LAK on r²SCAN geometries run on a-InGaZnO4 (cooling rate 270 K/ps), In atom (neighbours O at 2.10, 2.16, 2.22, 2.23, 2.24 and 2.27 Å; nearest metal Zn at 3.09 Å; 5.0 Å from the defect) at an O vacancy (charge +1; the missing O was bonded to 2 In, 1 Ga and 1 Zn; nearest metals Ga at 1.9 Å, Zn at 2.0 Å, In at 2.2 Å, In at 2.3 Å and In at 3.7 Å) (remark: not checked against measurements; a learned potential made the glass; it may ionize in a larger cell; the isotropic part lacks core polarization; this form is never the stable one in HSE06) finished: ¹¹⁵In isotropic hyperfine coupling constant = 209 MHz, smallest-magnitude principal value of the ¹¹⁵In hyperfine tensor = 205 MHz, ¹¹⁵In hyperfine interaction along the principal axis of second-strongest coupling = 206 MHz, ¹¹⁵In hyperfine coupling tensor principal component (largest in magnitude) = 216 MHz